DFT results

formula	space group	case	functional	remark	result
α-Al2O3	R-3c	Ge on Al's site next to interstitial O, in its lowest form at each charge	DFT-HSE06	not checked against measurements	change in formation energy at a hydrostatic volume change of -1.5% (charge -1, Fermi level at the valence band top) 251 meV; change in formation energy at a hydrostatic volume change of +1.5% (charge -1, Fermi level at the valence band top) -245 meV; change in formation energy at -2% biaxial strain in the (001) plane (charge -1, Fermi level at the valence band top) 547 meV; change in formation energy at +2% biaxial strain in the (001) plane (charge -1, Fermi level at the valence band top) -818 meV; change in formation energy at -1% strain under uniaxial stress along [100] in the most favourable orientation (charge -1, Fermi level at the valence band top) 79 meV; change in formation energy at +1% strain under uniaxial stress along [100] in the most favourable orientation (charge -1, Fermi level at the valence band top) -159 meV
rutile tin dioxide	P4₂/mnm, no. 136	iron-for-tin substitution (Fe_{Sn}), in its lowest form at each charge	DFT-HSE06	the supercell may bias an open shell's anisotropy; not checked against measurements	change in formation energy at a hydrostatic volume change of -1.5% (charge 0) -104 meV; change in formation energy at a hydrostatic volume change of +1.5% (charge 0) 93 meV; change in formation energy at +2% biaxial strain in the (001) plane (charge 0) -25 meV; change in formation energy at -1% strain under uniaxial stress along [100] (charge 0) -2 meV; change in formation energy at +1% strain under uniaxial stress along [100] (charge 0) 0 meV
zinc-blende GaAs	F-43m	Nb on Ga's site, in its lowest form at each charge	DFT-HSE06	-	change in formation energy at a hydrostatic volume change of -1.5% (charge +1, Fermi level at the valence band top) 61 meV; change in formation energy at a hydrostatic volume change of +1.5% (charge +1, Fermi level at the valence band top) -58 meV; change in formation energy at -2% biaxial strain in the (001) plane in the most favourable orientation (charge +1, Fermi level at the valence band top) 116 meV; change in formation energy at +2% biaxial strain in the (001) plane in the most favourable orientation (charge +1, Fermi level at the valence band top) 12 meV; change in formation energy at -1% strain under uniaxial stress along [110] in the most favourable orientation (charge +1, Fermi level at the valence band top) 69 meV; change in formation energy at +1% strain under uniaxial stress along [110] in the most favourable orientation (charge +1, Fermi level at the valence band top) 4 meV
4H-SiC	P63mc	P on Si's site next to a vacancy of Si, in its lowest form at each charge	DFT-HSE06	not checked against measurements	change in formation energy at a hydrostatic volume change of -1.5% (charge -2, Fermi level at the valence band top) 27 meV; change in formation energy at a hydrostatic volume change of +1.5% (charge -2, Fermi level at the valence band top) -41 meV; change in formation energy at -2% biaxial strain in the (001) plane (charge -2, Fermi level at the valence band top) -197 meV; change in formation energy at +2% biaxial strain in the (001) plane (charge -2, Fermi level at the valence band top) -328 meV; change in formation energy at -1% strain under uniaxial stress along [100] in the most favourable orientation (charge -2, Fermi level at the valence band top) -153 meV; change in formation energy at +1% strain under uniaxial stress along [100] in the most favourable orientation (charge -2, Fermi level at the valence band top) -115 meV
zinc-blende ZnS	F-43m	Sn on Zn's site, in its lowest form at each charge	DFT-HSE06	not checked against measurements	change in formation energy at a hydrostatic volume change of -1.5% (charge +1, Fermi level at the valence band top) 134 meV; change in formation energy at a hydrostatic volume change of +1.5% (charge +1, Fermi level at the valence band top) -130 meV; change in formation energy at -2% biaxial strain in the (001) plane (charge +1, Fermi level at the valence band top) 198 meV; change in formation energy at +2% biaxial strain in the (001) plane (charge +1, Fermi level at the valence band top) -55 meV; change in formation energy at -1% strain under uniaxial stress along [110] (charge +1, Fermi level at the valence band top) 76 meV; change in formation energy at +1% strain under uniaxial stress along [110] (charge +1, Fermi level at the valence band top) -15 meV
zincblende indium phosphide	F4̄3m, no. 216	cadmium-for-indium substitution complexed with a phosphorus-on-indium antisite (Cd_{In}–P_{In}), in its lowest form at each charge	DFT-HSE06	-	change in formation energy at a hydrostatic volume change of -1.5% (charge -1, Fermi level at the valence band top) -86 meV; change in formation energy at -2% biaxial strain in the (001) plane in the most favourable orientation (charge -1, Fermi level at the valence band top) -201 meV; change in formation energy at -1% strain under uniaxial stress along [110] in the most favourable orientation (charge -1, Fermi level at the valence band top) -113 meV; change in formation energy at +1% strain under uniaxial stress along [110] in the most favourable orientation (charge -1, Fermi level at the valence band top) -45 meV
rutile germanium dioxide	P4₂/mnm, no. 136	gold-for-germanium substitution (Au_{Ge}), in its lowest form at each charge	DFT-HSE06	the supercell may bias an open shell's anisotropy; not checked against measurements	change in formation energy at a hydrostatic volume change of -1.5% (charge -1, Fermi level at the valence band top) 280 meV; change in formation energy at a hydrostatic volume change of +1.5% (charge -1, Fermi level at the valence band top) -267 meV; change in formation energy at -2% biaxial strain in the (001) plane (charge -1, Fermi level at the valence band top) 427 meV; change in formation energy at +2% biaxial strain in the (001) plane (charge -1, Fermi level at the valence band top) -310 meV; change in formation energy at -1% strain under uniaxial stress along [100] (charge -1, Fermi level at the valence band top) 54 meV; change in formation energy at +1% strain under uniaxial stress along [100] (charge -1, Fermi level at the valence band top) -48 meV
HfO2	Pca21	Mg on Hf's site next to Sc on Hf's site, in its lowest form at each charge	DFT-HSE06	not checked against measurements	change in formation energy at a hydrostatic volume change of -1.5% (charge -1, Fermi level at the valence band top) 46 meV; change in formation energy at a hydrostatic volume change of +1.5% (charge -1, Fermi level at the valence band top) -50 meV; change in formation energy at -2% biaxial strain in the (001) plane (charge -1, Fermi level at the valence band top) -151 meV; change in formation energy at +2% biaxial strain in the (001) plane (charge -1, Fermi level at the valence band top) 61 meV; change in formation energy at -1% strain under uniaxial stress along [100] (charge -1, Fermi level at the valence band top) -87 meV; change in formation energy at +1% strain under uniaxial stress along [100] (charge -1, Fermi level at the valence band top) 81 meV
beta-gallium oxide	-	iridium-for-gallium substitution (Ir_{Ga}), in its lowest form at each charge	DFT-HSE06	not checked against measurements	change in formation energy at a hydrostatic volume change of -1.5% (charge 0) 61 meV; change in formation energy at a hydrostatic volume change of +1.5% (charge 0) -59 meV; change in formation energy at -2% biaxial strain in the (001) plane (charge 0) 139 meV; change in formation energy at +2% biaxial strain in the (001) plane (charge 0) -148 meV; change in formation energy at -1% strain under uniaxial stress along [100] (charge 0) 13 meV; change in formation energy at +1% strain under uniaxial stress along [100] (charge 0) -12 meV
alpha-quartz SiO2	P3221	S on O's site next to interstitial Cu, in its lowest form at each charge	DFT-HSE06	not checked against measurements	change in formation energy at a hydrostatic volume change of -1.5% (charge +1, Fermi level at the valence band top) 91 meV; change in formation energy at a hydrostatic volume change of +1.5% (charge +1, Fermi level at the valence band top) -79 meV; change in formation energy at -2% biaxial strain in the (001) plane (charge +1, Fermi level at the valence band top) 244 meV; change in formation energy at +2% biaxial strain in the (001) plane (charge +1, Fermi level at the valence band top) -186 meV; change in formation energy at -1% strain under uniaxial stress along [100] in the most favourable orientation (charge +1, Fermi level at the valence band top) 51 meV; change in formation energy at +1% strain under uniaxial stress along [100] in the most favourable orientation (charge +1, Fermi level at the valence band top) -45 meV
zinc-blende ZnSe	F-43m	P on Se's site, in its lowest form at each charge	DFT-HSE06	not checked against measurements	change in formation energy at a hydrostatic volume change of -1.5% (charge 0) -22 meV; change in formation energy at -2% biaxial strain in the (001) plane in the most favourable orientation (charge 0) -82 meV; change in formation energy at -1% strain under uniaxial stress along [110] in the most favourable orientation (charge 0) -37 meV
monoclinic ZrO2	P21/c	N on O's site next to Ti on Zr's site, in its lowest form at each charge	DFT-HSE06	the supercell may bias an open shell's anisotropy; not checked against measurements	change in formation energy at a hydrostatic volume change of -1.5% (charge +2, Fermi level at the valence band top) -51 meV; change in formation energy at -2% biaxial strain in the (001) plane (charge +2, Fermi level at the valence band top) -370 meV; change in formation energy at -1% strain under uniaxial stress along [100] (charge +2, Fermi level at the valence band top) -50 meV; change in formation energy at +1% strain under uniaxial stress along [100] (charge +2, Fermi level at the valence band top) 52 meV
tetragonal hafnium silicate (HfSiO₄)	I4₁/amd, no. 141	titanium-for-hafnium substitution complexed with the oxygen vacancy (Ti_{Hf}–V_{O}), in its lowest form at each charge	DFT-HSE06	not checked against measurements	change in formation energy at a hydrostatic volume change of -1.5% (charge 0) -228 meV; change in formation energy at a hydrostatic volume change of +1.5% (charge 0) 200 meV; change in formation energy at -2% biaxial strain in the (001) plane (charge 0) -466 meV; change in formation energy at -1% strain under uniaxial stress along [100] in the most favourable orientation (charge 0) -108 meV; change in formation energy at +1% strain under uniaxial stress along [100] in the most favourable orientation (charge 0) 67 meV
BN	F-43m	Be on B's site next to a vacancy of B, in its lowest form at each charge	DFT-HSE06	the pair may not be bound; not checked against measurements	change in formation energy at a hydrostatic volume change of -1.5% (charge -1, Fermi level at the valence band top) 150 meV; change in formation energy at a hydrostatic volume change of +1.5% (charge -1, Fermi level at the valence band top) -161 meV; change in formation energy at -2% biaxial strain in the (001) plane in the most favourable orientation (charge -1, Fermi level at the valence band top) 104 meV; change in formation energy at +2% biaxial strain in the (001) plane in the most favourable orientation (charge -1, Fermi level at the valence band top) -592 meV; change in formation energy at -1% strain under uniaxial stress along [110] in the most favourable orientation (charge -1, Fermi level at the valence band top) -8 meV; change in formation energy at +1% strain under uniaxial stress along [110] in the most favourable orientation (charge -1, Fermi level at the valence band top) -144 meV
sinoite (disilicon dinitride oxide)	-	fluorine-for-oxygen substitution complexed with a phosphorus-for-silicon substitution (F_{O}–P_{Si}), in its lowest form at each charge	DFT-HSE06	not checked against measurements	change in formation energy at a hydrostatic volume change of -1.5% (charge -2, Fermi level at the valence band top) 255 meV; change in formation energy at a hydrostatic volume change of +1.5% (charge -2, Fermi level at the valence band top) -242 meV; change in formation energy at -2% biaxial strain in the (001) plane (charge -2, Fermi level at the valence band top) 529 meV; change in formation energy at +2% biaxial strain in the (001) plane (charge -2, Fermi level at the valence band top) -490 meV; change in formation energy at -1% strain under uniaxial stress along [100] (charge -2, Fermi level at the valence band top) 85 meV; change in formation energy at +1% strain under uniaxial stress along [100] (charge -2, Fermi level at the valence band top) -104 meV
hexagonal gallium nitride	-	manganese-for-gallium substitution complexed with the nitrogen vacancy (Mn_{Ga}–V_{N}), in its lowest form at each charge	DFT-HSE06	not checked against measurements	change in formation energy at a hydrostatic volume change of -1.5% (charge 0) -11 meV; change in formation energy at a hydrostatic volume change of +1.5% (charge 0) -5 meV; change in formation energy at -2% biaxial strain in the (001) plane (charge 0) -74 meV; change in formation energy at +2% biaxial strain in the (001) plane (charge 0) -48 meV; change in formation energy at -1% strain under uniaxial stress along [100] in the most favourable orientation (charge 0) -8 meV; change in formation energy at +1% strain under uniaxial stress along [100] in the most favourable orientation (charge 0) -3 meV
alpha-calcium fluoride	-	oxygen-for-fluorine substitution complexed with an oxygen-for-fluorine substitution (O_{F}–O_{F}), in its lowest form at each charge	DFT-HSE06	the supercell may bias an open shell's anisotropy; not checked against measurements	change in formation energy at a hydrostatic volume change of -1.5% (charge +1, Fermi level at the valence band top) 61 meV; change in formation energy at a hydrostatic volume change of +1.5% (charge +1, Fermi level at the valence band top) -61 meV; change in formation energy at -2% biaxial strain in the (001) plane in the most favourable orientation (charge +1, Fermi level at the valence band top) 117 meV; change in formation energy at +2% biaxial strain in the (001) plane in the most favourable orientation (charge +1, Fermi level at the valence band top) -108 meV; change in formation energy at -1% strain under uniaxial stress along [110] in the most favourable orientation (charge +1, Fermi level at the valence band top) 13 meV; change in formation energy at +1% strain under uniaxial stress along [110] in the most favourable orientation (charge +1, Fermi level at the valence band top) -34 meV
zincblende cadmium telluride	F4̄3m, no. 216	cadmium vacancy complexed with the cadmium vacancy (V_{Cd}–V_{Cd}), in its lowest form at each charge	DFT-HSE06	the pair may not be bound; not checked against measurements	change in formation energy at a hydrostatic volume change of -1.5% (charge -3, Fermi level at the valence band top) -200 meV; change in formation energy at a hydrostatic volume change of +1.5% (charge -3, Fermi level at the valence band top) 157 meV; change in formation energy at -2% biaxial strain in the (001) plane in the most favourable orientation (charge -3, Fermi level at the valence band top) -395 meV; change in formation energy at +2% biaxial strain in the (001) plane in the most favourable orientation (charge -3, Fermi level at the valence band top) -157 meV; change in formation energy at -1% strain under uniaxial stress along [110] in the most favourable orientation (charge -3, Fermi level at the valence band top) -183 meV; change in formation energy at +1% strain under uniaxial stress along [110] in the most favourable orientation (charge -3, Fermi level at the valence band top) -43 meV
C	Fd-3m	Pd on C's site, in its lowest form at each charge	DFT-HSE06	-	change in formation energy at a hydrostatic volume change of -1.5% (charge -1, Fermi level at the valence band top) 593 meV; change in formation energy at a hydrostatic volume change of +1.5% (charge -1, Fermi level at the valence band top) -578 meV; change in formation energy at -2% biaxial strain in the (001) plane in the most favourable orientation (charge -1, Fermi level at the valence band top) 1248 meV; change in formation energy at +2% biaxial strain in the (001) plane in the most favourable orientation (charge -1, Fermi level at the valence band top) -1607 meV; change in formation energy at -1% strain under uniaxial stress along [110] in the most favourable orientation (charge -1, Fermi level at the valence band top) 287 meV; change in formation energy at +1% strain under uniaxial stress along [110] in the most favourable orientation (charge -1, Fermi level at the valence band top) -403 meV
ordered Hf₀.₅Zr₀.₅O₂	Pc, no. 7	lanthanum-for-zirconium substitution complexed with a titanium-for-hafnium substitution (La_{Zr}–Ti_{Hf}), an ordered alloy, in its lowest form at each charge	DFT-HSE06	the supercell may bias an open shell's anisotropy; not checked against measurements	change in formation energy at a hydrostatic volume change of -1.5% (charge -2, Fermi level at the valence band top) 272 meV; change in formation energy at a hydrostatic volume change of +1.5% (charge -2, Fermi level at the valence band top) -261 meV; change in formation energy at -2% biaxial strain in the (001) plane (charge -2, Fermi level at the valence band top) 400 meV; change in formation energy at +2% biaxial strain in the (001) plane (charge -2, Fermi level at the valence band top) -413 meV; change in formation energy at -1% strain under uniaxial stress along [100] (charge -2, Fermi level at the valence band top) 24 meV; change in formation energy at +1% strain under uniaxial stress along [100] (charge -2, Fermi level at the valence band top) -29 meV
rhombohedral perovskite lanthanum aluminate	-	hafnium-for-aluminum substitution complexed with a strontium-for-lanthanum substitution (Hf_{Al}–Sr_{La}), in its lowest form at each charge	DFT-HSE06	rough, as the host's stress is far from linear; the supercell may bias an open shell's anisotropy; not checked against measurements	change in formation energy at a hydrostatic volume change of -1.5% (charge +1, Fermi level at the valence band top) 316 meV; change in formation energy at a hydrostatic volume change of +1.5% (charge +1, Fermi level at the valence band top) -304 meV; change in formation energy at +2% biaxial strain in the (001) plane (charge +1, Fermi level at the valence band top) -581 meV; change in formation energy at -1% strain under uniaxial stress along [100] in the most favourable orientation (charge +1, Fermi level at the valence band top) 139 meV; change in formation energy at +1% strain under uniaxial stress along [100] in the most favourable orientation (charge +1, Fermi level at the valence band top) -66 meV
cubic zinc telluride	-	manganese-for-zinc substitution (Mn_{Zn}), in its lowest form at each charge	DFT-HSE06	not checked against measurements	change in formation energy at a hydrostatic volume change of -1.5% (charge 0) 31 meV; change in formation energy at a hydrostatic volume change of +1.5% (charge 0) -30 meV; change in formation energy at -2% biaxial strain in the (001) plane (charge 0) 34 meV; change in formation energy at +2% biaxial strain in the (001) plane (charge 0) -40 meV; change in formation energy at -1% strain under uniaxial stress along [110] (charge 0) 9 meV; change in formation energy at +1% strain under uniaxial stress along [110] (charge 0) -10 meV
hexagonal lanthanum oxide	-	hafnium-for-lanthanum substitution complexed with a nitrogen-for-oxygen substitution (Hf_{La}–N_{O}), in its lowest form at each charge	DFT-HSE06	the supercell may bias an open shell's anisotropy; not checked against measurements	change in formation energy at a hydrostatic volume change of -1.5% (charge -1, Fermi level at the valence band top) -26 meV; change in formation energy at a hydrostatic volume change of +1.5% (charge -1, Fermi level at the valence band top) 5 meV; change in formation energy at -2% biaxial strain in the (001) plane (charge -1, Fermi level at the valence band top) -63 meV; change in formation energy at +2% biaxial strain in the (001) plane (charge -1, Fermi level at the valence band top) -109 meV; change in formation energy at -1% strain under uniaxial stress along [100] in the most favourable orientation (charge -1, Fermi level at the valence band top) -70 meV; change in formation energy at +1% strain under uniaxial stress along [100] in the most favourable orientation (charge -1, Fermi level at the valence band top) -87 meV
wurtzite aluminum nitride	P6₃mc, no. 186	silicon-for-aluminum substitution complexed with a zirconium-for-aluminum substitution (Si_{Al}–Zr_{Al}), in its lowest form at each charge	DFT-HSE06	not checked against measurements	change in formation energy at a hydrostatic volume change of -1.5% (charge 0) 140 meV; change in formation energy at a hydrostatic volume change of +1.5% (charge 0) -136 meV; change in formation energy at -2% biaxial strain in the (001) plane (charge 0) 443 meV; change in formation energy at +2% biaxial strain in the (001) plane (charge 0) -420 meV; change in formation energy at -1% strain under uniaxial stress along [100] in the most favourable orientation (charge 0) 57 meV; change in formation energy at +1% strain under uniaxial stress along [100] in the most favourable orientation (charge 0) -102 meV
diamond cubic silicon	Fd3̄m, no. 227	substitutional tin dopant complexed with a substitutional tellurium dopant (Sn_{Si}–Te_{Si}), in its lowest form at each charge	DFT-HSE06	-	change in formation energy at a hydrostatic volume change of -1.5% (charge 0) 196 meV; change in formation energy at a hydrostatic volume change of +1.5% (charge 0) -193 meV; change in formation energy at -2% biaxial strain in the (001) plane in the most favourable orientation (charge 0) 257 meV; change in formation energy at -1% strain under uniaxial stress along [110] in the most favourable orientation (charge 0) 41 meV; change in formation energy at +1% strain under uniaxial stress along [110] in the most favourable orientation (charge 0) -130 meV
Nb	Im-3m	Re on Nb's site	DFT-PBEsol	this method makes the host too soft in shear; a doubtful electronic state; this method missed its lab check	change in formation energy at a hydrostatic volume change of -1.5% -66 meV; change in formation energy at a hydrostatic volume change of +1.5% 67 meV; change in formation energy at -2% biaxial strain in the (110) plane -29 meV; change in formation energy at +2% biaxial strain in the (110) plane 58 meV; change in formation energy at -1% strain under uniaxial stress along [100] -14 meV; change in formation energy at +1% strain under uniaxial stress along [100] 14 meV
cubic gallium phosphide	-	vanadium-for-gallium substitution, in its lowest form at each charge	DFT-HSE06	not checked against measurements	change in formation energy at a hydrostatic volume change of -1.5% (charge -1, Fermi level at the valence band top) 31 meV; change in formation energy at a hydrostatic volume change of +1.5% (charge -1, Fermi level at the valence band top) -32 meV; change in formation energy at -2% biaxial strain in the (001) plane in the most favourable orientation (charge -1, Fermi level at the valence band top) -73 meV; change in formation energy at +2% biaxial strain in the (001) plane in the most favourable orientation (charge -1, Fermi level at the valence band top) -240 meV; change in formation energy at -1% strain under uniaxial stress along [110] in the most favourable orientation (charge -1, Fermi level at the valence band top) -63 meV; change in formation energy at +1% strain under uniaxial stress along [110] in the most favourable orientation (charge -1, Fermi level at the valence band top) -74 meV
diamond-cubic germanium	Fd3̄m, no. 227	substitutional phosphorus dopant complexed with a substitutional sulfur dopant (P_{Ge}–S_{Ge}), in its lowest form at each charge	DFT-HSE06	-	change in formation energy at a hydrostatic volume change of -1.5% (charge +1, Fermi level at the valence band top) 1 meV; change in formation energy at a hydrostatic volume change of +1.5% (charge +1, Fermi level at the valence band top) -3 meV; change in formation energy at -2% biaxial strain in the (001) plane in the most favourable orientation (charge +1, Fermi level at the valence band top) 72 meV; change in formation energy at +2% biaxial strain in the (001) plane in the most favourable orientation (charge +1, Fermi level at the valence band top) 147 meV; change in formation energy at -1% strain under uniaxial stress along [110] in the most favourable orientation (charge +1, Fermi level at the valence band top) 5 meV; change in formation energy at +1% strain under uniaxial stress along [110] in the most favourable orientation (charge +1, Fermi level at the valence band top) -24 meV
beta-silicon nitride	P6₃/m, no. 176	carbon-for-silicon substitution complexed with a hafnium-for-silicon substitution (C_{Si}–Hf_{Si}), in its lowest form at each charge	DFT-HSE06	the supercell may bias an open shell's anisotropy; not checked against measurements	change in formation energy at a hydrostatic volume change of -1.5% (charge +1, Fermi level at the valence band top) 158 meV; change in formation energy at a hydrostatic volume change of +1.5% (charge +1, Fermi level at the valence band top) -167 meV; change in formation energy at -2% biaxial strain in the (001) plane (charge +1, Fermi level at the valence band top) 422 meV; change in formation energy at +2% biaxial strain in the (001) plane (charge +1, Fermi level at the valence band top) -609 meV; change in formation energy at -1% strain under uniaxial stress along [100] in the most favourable orientation (charge +1, Fermi level at the valence band top) -89 meV; change in formation energy at +1% strain under uniaxial stress along [100] in the most favourable orientation (charge +1, Fermi level at the valence band top) -222 meV
cubic magnesium oxide (MgO)	Fm3̄m, no. 225	boron-for-magnesium substitution complexed with a lithium-for-magnesium substitution (B_{Mg}–Li_{Mg}), in its lowest form at each charge	DFT-HSE06	not checked against measurements	change in formation energy at a hydrostatic volume change of -1.5% (charge 0) 6 meV; change in formation energy at a hydrostatic volume change of +1.5% (charge 0) -16 meV; change in formation energy at -2% biaxial strain in the (001) plane in the most favourable orientation (charge 0) -92 meV; change in formation energy at +2% biaxial strain in the (001) plane in the most favourable orientation (charge 0) -96 meV; change in formation energy at -1% strain under uniaxial stress along [110] in the most favourable orientation (charge 0) -44 meV; change in formation energy at +1% strain under uniaxial stress along [110] in the most favourable orientation (charge 0) -38 meV